Simulation summary

With DFT-PBEsol, we obtain for a single In atom adsorbed on Hf(0001) a distance to the nearest Hf atom (at its lowest site) of 2.95 Å, a height above the clean surface's outermost atom (at its lowest site) of 2.29 Å, a magnitude of its Hirshfeld spin moment (at its lowest site) of 0.00 μB and an energy in the hcp hollow less that in the fcc hollow of -0.136 eV.